First-principles data

DFT-PBEsol run on Al₄As₃Sb [I2₁2₁2₁], neutral H at an interstitial site (Hᵢ), 32-atom cell, from the pure elements (remark: doubtful) finished: defect formation energy = 1.61 eV
DFT-PBEsol run on Nb₁₄MoIn [P4/mmm], neutral Nb vacancy (V_Nb) (site 1 of 5), 32-atom cell, from the pure elements finished: defect formation energy = 2.52 eV
PET-OMat-S (machine-learned potential) run on CrCo₇ [Fm-3m], neutral Cr vacancy (V_Cr), 32-atom cell, Cr-rich finished: defect formation energy = 1.37 eV
PET-MAD-S 1.6 (machine-learned potential) run on K₂NbSnO₆ [Fm-3m], neutral Nb vacancy (V_Nb), 40-atom cell, from the pure elements finished: defect formation energy = 20.73 eV
DFT-HSE06 run on Ni₃Cu₃Sn₂ [Pmmm], neutral Sn-on-Ni antisite defect (Sn_Ni) (next to 4 Cu, 4 Ni and 4 Sn), 32-atom cell, from the pure elements (remark: doubtful: it includes the strain energy of another functional's geometry) finished: defect formation energy = 1.31 eV
DFT-HSE06 run on Ga₃Al₅As₇Sb [Cm], neutral Al-on-As antisite defect (Al_As) (site 6 of 7), 32-atom cell, from the pure elements (remark: doubtful: it includes the strain energy of another functional's geometry) finished: defect formation energy = 4.10 eV
r2SCAN+SOC run on Zr₂AuC [P6₃/mmc], neutral C vacancy (V_C), 32-atom cell, from the pure elements (remark: doubtful: it includes the strain energy of another functional's geometry) finished: defect formation energy = 2.59 eV
DFT-PBEsol run on Cd₈SSeTe₆ [Cm], neutral Cd vacancy (V_Cd) (site 2 of 8), 32-atom cell, from the pure elements finished: defect formation energy = 2.69 eV
r2SCAN+SOC run on WSn₃S₄Se₄ [R3m], neutral Sn vacancy (V_Sn), 48-atom cell, from the pure elements (remark: doubtful: it includes the strain energy of another functional's geometry) finished: defect formation energy = 2.19 eV
DFT-PBEsol run on Gd₆BiO₁₂ [R-3], neutral Cu at an interstitial site (Cuᵢ), 38-atom cell, from the pure elements finished: defect formation energy = -0.64 eV
rev-vdW-DF2 run on BaPt2Ga2 [I4/mmm], neutral Pt-on-Ga antisite, 25-atom cell, from the pure elements (remark: doubtful: it includes the strain energy of another functional's geometry) finished: defect formation energy = 0.86 eV
DFT-HSE06 run on HfTaPd₆ [P6₃/mmc], neutral Pd-on-Ta antisite defect (Pd_Ta), 48-atom cell, from the pure elements (remark: doubtful: it includes the strain energy of another functional's geometry) finished: defect formation energy = 0.21 eV